Computed values

At the r2SCAN level, HfAuZn4 in F-43m, no. 216 shows a mass per unit volume of 11.27 g/cm3, a mean NN distance of 2.684 Å, a unit cell dimension a of 7.215 Å and a mean Zn-site bond distance (CN = 6) of 2.551 Å.

According to SevenNet-l3i5 (machine-learned potential), C4H7I2NTe2 in Cc (+1.2% uniaxial strain along [001]) has a cell volume per atom of 19.8 Å³/atom.

At the LDA level, Cu3O2 in R-3m, no. 166 shows a magnetic moment of 0.00 μ_B/atom.

At the optB88-vdW level, TiMn2Ga5 in I4/mmm, no. 139 shows a DOS near EF (about ±0.2 eV) of 0.387 states/eV per atom, a spin polarization near EF of -6.75 % and a max. atomic spin moment ms of 2.638 Bohr magnetons.